* cyclo[C(C(CH2)2)CH(O)CHC(CH2)CHCH](ads) + O(ads) → cyclo[C(C(CH2)2)CH(O)CHC(CH)CHCH](ads) + OH(ads) on Ru(0001): rev-vdW-DF2 (remark: not checked against measurements) reaction energy at infinite separation of the adsorbed species 1.15 eV
* an O vacancy in amorphous InGaZnO4 (cooled at 270 K/ps), 168-atom sample no. 5, Fermi level at the conduction band minimum, against ½O2: HISS (remark: a learned potential made the glass; not checked against measurements; corrected for the glass's own relaxation) E_form (q = +2, most stable site) 3.63 eV
* ordered Hf0.5Zr0.5O2 in Pc, point defect La_Zr, polar orthorhombic phase, Hf and Zr in alternate (001) planes, charge +1, spin 1, about C1 symmetry, nucleus: O with 2 Zr at 2.15 to 2.22 Å, 1 Hf at 2.23 Å and 1 O at 2.31 Å, with the most spin: hybrid DFT (HSE06) (remark: a lower, rearranged state exists; the defect's images may have set the spin's place) spin-up minus spin-down p occupation in the atom's PAW sphere 0.505 electrons
* intact Ga–O bond near the amorphous HfO2/amorphous InGaZnO4 interface, 1.4 Å into the amorphous InGaZnO4 from interface 2, total charge 0, reaction: among the atoms of Ga-O + H2, a step that breaks Ga-O and H-H and forms Ga-O, In-H, Zn-O and O-H: r²SCAN+rVV10 (remark: one path at one site in one model; a more direct path may be much lower; not checked against measurements) E_a (forward) 0.86 eV, activation energy of the reverse reaction 0.98 eV